Computed values

When the (100) surface of TiMoVO6 in P42nm (7.0 Å film) is calculated with PBEsol (remark: doubtful), the work function Φ is 5.50 eV.
When the (100) Ta2Mo surface in P4/nmm (thickness t = 8.0 Å) is calculated with LDA, the work function Φ is 3.50 eV.